| crystal | space group | case | method | remark | result |
|---|---|---|---|---|---|
| SiH | P3̄m1, No. 164 | substitutional antimony impurity at the silicon site, 1 of 18 replaced | mBJ | doubtful | total spin magnetic moment of the cell 0.500 μ_B; maximum local spin moment 0.029 μ_B |
| tetragonal lead titanate | P4mm, No. 99 | substitutional antimony impurity at the lead site, dopant: Sb, 12.5% | PBE | doubtful | total spin magnetic moment of the cell 0.107 μ_B; maximum local spin moment 0.017 μ_B |
| SbFeO₃ | R3m, No. 160 | neutral antisite antimony on the iron sublattice, 30-atom host supercell | PBE | doubtful: the moment doesn't fit the electron count, so bands are partly filled on this k-mesh | total spin magnetic moment of the cell 4.247 μ_B; maximum local spin moment 3.713 μ_B |
| tausonite (strontium titanate) | - | substitutional nitrogen impurity at the oxygen site, dopant: N, 8.33% | PBEsol | - | total spin magnetic moment of the cell 1 μ_B; maximum local spin moment 0.423 μ_B |
| Cd2HgTe3 | I-4m2 | Bi substituting for Te (next to 4 Cd), 1 in 15 | revPBE | doubtful | total spin magnetic moment of the cell 0.230 μ_B; maximum local spin moment 0.032 μ_B |
| yttrium niobate | P2/c, No. 13 | substitutional calcium impurity at the yttrium site, 1 of 4 replaced | PBE | - | total spin magnetic moment of the cell 0.944 μ_B; maximum local spin moment 0.063 μ_B |
| LaSeBr | Pnma, No. 62 | substitutional sulfur impurity at the bromine site, dopant: S, 25% | optB86b-vdW | - | total spin magnetic moment of the cell 0.963 μ_B; maximum local spin moment 0.275 μ_B |
| silica | Ima2, No. 46 | substitutional nitrogen impurity at the oxygen site (site 3 of 3), dopant: N, 6.25% | PBE+D3(BJ) | - | total spin magnetic moment of the cell 1 μ_B; maximum local spin moment 0.287 μ_B |
| ordered Mo₀.₅W₀.₅Te₂ | P6̄m2, No. 187 | neutral antisite tungsten on the tellurium sublattice (next to 3 W), 24-atom host supercell | PBE | doubtful | total spin magnetic moment of the cell 0.001 μ_B |
| In2GaAl2P5 | Cm | neutral In vacancy (site 2 of 2), 30-atom cell | PBEsol | doubtful | total spin magnetic moment of the cell 0.405 μ_B; maximum local spin moment 0.085 μ_B |
| ordered Hf₀.₂Zr₀.₈O₂ | I4/mmm, No. 139 | substitutional yttrium impurity at the zirconium site (site 1 of 2), dopant: Y, 25% | LDA | doubtful | total spin magnetic moment of the cell 0.397 μ_B; maximum local spin moment 0.097 μ_B |
| LaYNb₂O₈ | C2, No. 5 | neutral niobium vacancy (site 2 of 2), 24-atom host supercell | PBE | - | total spin magnetic moment of the cell 5 μ_B; maximum local spin moment 1.108 μ_B |
| Hf3SnO8 | Immm | Al substituting for Hf (site 1 of 2), 1 in 6 | r2SCAN | - | total spin magnetic moment of the cell 0.992 μ_B; maximum local spin moment 0.172 μ_B |
| α-cesium chloride | Pm3̄m, No. 221 | neutral interstitial chlorine, 32-atom host supercell | PBEsol | - | total spin magnetic moment of the cell 1 μ_B; maximum local spin moment 0.368 μ_B |
| ordered Hf₀.₂₅Ti₀.₇₅O₂ | P4̄m2, No. 115 | neutral hafnium vacancy, 48-atom host supercell | RPBE | - | total spin magnetic moment of the cell 3.946 μ_B; maximum local spin moment 0.739 μ_B |
| Al₆P₅As | P3m1, No. 156 | neutral aluminum vacancy (site 3 of 6), 48-atom host supercell | vdW-DF-C09 | doubtful: the moment doesn't fit the electron count, so bands are partly filled on this k-mesh | total spin magnetic moment of the cell 1.201 μ_B; maximum local spin moment 0.420 μ_B |